Si₃H₁₀Cl₂N₂O₄ in P1̄, No. 2
functional: LDA
me*: 1.43 m_0

CsGeTaS₅ in P1̄, No. 2, under biaxial strain of +2.4% in the (001) plane
functional: PBEsol
remark: doubtful
me*: 0.54 m_0